DFT results

Q: What does r2SCAN give for Cu3ZnO4 [Cm]?
A: The ΔHf is -1.0 eV/atom.

Task: estimate the r2SCAN+rVV10 result for GeTaWS7 [P1].
Answer: calculated smallest direct gap 0.74 eV

Q: What does r2SCAN+U give for SrFeSi2O6 [P63/mcm]?
A: The ΔHf is -2.7 eV/atom.

Q: What does r2SCAN give for Pt3Cr3Te4 [Cmmm, #65]?
A: The shear modulus is 25 GPa and the Young's modulus (Y) is 65 GPa.